| Compound | Space group | Case | Functional | Remark | Result |
|---|---|---|---|---|---|
| uncovered Ge(100)-p(2×2) with buckled surface dimers | - | reaction AlMe3 → AlMe2* + Me* (dissociative adsorption), surface supercell of 1.28 nm² | RPBE//r²SCAN+rVV10 | not checked against measurements | ΔE_rxn from the separated reactants to the product -0.89 eV; reaction energy relative to the separated reactants, product at the best site found -0.87 eV |
| B3 AlSb | - | Rh incorporated on the Al sublattice | r²SCAN+rVV10 with HSE06 band edges | - | minimum stable charge q_min -2 e |
| α-TeO2 | No. 92 | interstitial Pd atom | DD-RSH-CAM | a lower state may be missing; a further charge may be stable; this method missed its lab check | most positive thermodynamically stable charge state 4 e; minimum stable charge q_min 0.00 e |
| the gas-phase dissociative ionization e⁻ + MgCp(CF3) → Mg(CF3) + Cp⁺ + 2 e⁻ | - | - | r²SCAN-D4//ωB97X-D3(BJ) | not checked against measurements | 0 K thermochemical limit for the reaction 11.68 eV |
| hexagonal GeO2 | - | Ti incorporated on the Ge sublattice, charge +1, spin 1/2, about C1 symmetry, nucleus: Ge with 4 O at 1.71 to 1.85 Å, 1.85 Å from the atom with the most spin | HSE06 hybrid DFT | a lower, rearranged state exists; the isotropic part lacks core polarization | isotropic component of the germanium-73 hyperfine tensor 11.7 MHz; anisotropic ⁷³Ge hyperfine coupling constant b (A∥ = a + 2b) 0.38 MHz |
| HfZrO4 | Pc | La on Hf's site next to a vacancy of O, polar orthorhombic phase, Hf and Zr in alternate (001) planes, charge +1, on the O site with 2 Hf at 2.04 to 2.13 Å and 1 Zr at 2.17 Å, atom: Zr with 6 O at 2.02 to 2.17 Å, 2.4 Å from the defect | HSE06 ΔSCF on r²SCAN geometries | such values missed their lab check, which had only other elements | EB(Zr 3d) − EB(Zr 3d, perfect crystal) 0.16 eV |
| zinc-blende GaAs | - | Pd incorporated on the Ga sublattice, charge -1, spin 1, about C3v symmetry, nucleus: As with 3 Ga at 2.42 to 2.45 Å and 1 Pd at 2.44 Å, 2.44 Å from the atom with the most spin, mean of 3 alike | PBEsol on HSE06 geometries | the ground state is unsure; sensitive to the k-mesh; the isotropic part lacks core polarization; in a test radical the isotropic part was over 25% off the all-electron value | Fermi contact hyperfine constant of ⁷⁵As 110 MHz; ⁷⁵As anisotropic hyperfine constant b (A∥ = a + 2b) 28.3 MHz |
| wurtzite GaN | - | Ru incorporated on the Ga sublattice, charge -1, spin 2, about Cs symmetry, nucleus: Ga with 4 N at 1.90 to 1.96 Å, 3.24 Å from the atom with the most spin, mean of 2 alike | DD-PBE0 on HSE06 geometries | the ground state is unsure | CQ(⁶⁹Ga) -10.8 MHz; integrated spin magnetization in the atom's Voronoi volume 0.009 electrons |